Computed values

compound, space group, system, theory, "average lattice thermal conductivity at room temperature (BTE, r2SCAN) with the atomic mass of one element changed [W m-1 K-1]", maximum directional κ_L at room temperature from the r2SCAN phonon Boltzmann transport equation with one element's mass modified [W m-1 K-1], "lattice thermal conductivity along the least conductive direction at room temperature (BTE, r2SCAN, one element's atomic mass modified) [W m-1 K-1]", "κ_L,max/κ_L,min at room temperature (r²SCAN, BTE, mass of one element modified)", "κ_lat (avg., isotopically pure, 300 K, r2SCAN-BTE, mass of one element modified) [W m-1 K-1]", r²SCAN BTE mode-averaged phonon linewidth normalized by frequency at room temperature with mass substitution on one element [%]
CaAl2O4, "Fd-3m, #227", "temperature: 300, mass of: Ca, mass: 112.4", "Boltzmann equation in r²SCAN, with Ca's mass set to 112.4", 6.50, 6.50, 6.50, 1.00, 6.55, 3.90